Simulation summary

We ran r2SCAN+rVV10 on a vacuum-separated HfO$_{2}$ (111) slab containing 5 cation planes and constructed from the non-centrosymmetric orthorhombic structure (space group Pca2_1) (polarization axis c, -1.5% applied biaxial strain, 1 OH⁻ bound to the positively poled surface and as many H⁺ to the negatively poled one per 44 Å² cell) (remark: not checked against measurements) and found that its mean length of the bonds from OH to its 2 coordinating metal ions at the negative polar termination is 2.17 Å and its ⟨q$_{Bader}$⟩ for OH coordinated by 2 cations on the negative polar face is -0.70 e. When a free-standing (111) film of 5 cation layers cut from monoclinic (P21/c) Hf0.5Zr0.5O2 (Hf and Zr in alternate planes, with 3 HCl taken up on each face per 49 Å² cell) is calculated with r2SCAN+rVV10 (remark: not checked against measurements; sensitive to the arrangement of H), the ⟨d(OH–cation)⟩ for OH shared by 2 cations (higher-vacuum-level surface) is 2.11 Å, the average partial charge (Bader) on OH attached to 2 cations on the face where the vacuum level is higher is -0.67 e, the ⟨d(OH–cation)⟩ for OH shared by 3 cations (higher-vacuum-level surface) is 2.20 Å and the average partial charge (Bader) on OH attached to 3 cations on the face where the vacuum level is higher is -0.67 e.